Calculated properties

With PBEsol, we obtain for AuAsTe4 (C2/m) (ε_[100] = +0.75%, uniaxial) (remark: without LO-TO splitting) an ω_max(Γ) of 157 cm⁻¹. Calculations on Au2CrO2 (P-3m1) (+0.5% (0001) biaxial strain) with CHGNet 0.3.0 (machine-learned potential) (remark: without LO-TO splitting) yield an ω_max(Γ) of 471 cm⁻¹. Calculations on Ra2YAsO6 (Fm-3m) with BEEF-vdW (remark: without LO-TO splitting) yield an ω_max(Γ) of 649 cm⁻¹. Calculations on InAl2B2N5 (Imm2) (ε_[001] = -3%, uniaxial) with MACE-MPA-0+D3(BJ) (machine-learned potential) (remark: without LO-TO splitting) yield an ω_max(Γ) of 901 cm⁻¹.